Computed values

According to r2SCAN, a carbon dangling bond back-bonded to three silicon atoms near the interface of SiO2 on the polar basal faces of 4H-SiC (model #4) (0.7 Å into the 4H-SiC from interface 2, the C face, (000-1), of 4H-SiC against SiO2, total charge 0, reaction: C• + H2 → C-H + H) (remark: one path at one site in one model; the same calculation in HSE06 missed its lab check) has a barrier for the forward reaction of 0.41 eV, an activation energy of the reverse reaction of 0.24 eV and a reaction energy of 0.17 eV.
At the r2SCAN level, polar orthorhombic ZrO2 (space group Pca2₁) ((101) film at +2% biaxial strain, lowest unconstrained path found for polarization reversal in 32 formula units) (remark: not checked against measurements; its saddle is one of uniform reversal) shows a polarization switching barrier of 23.6 meV per formula unit.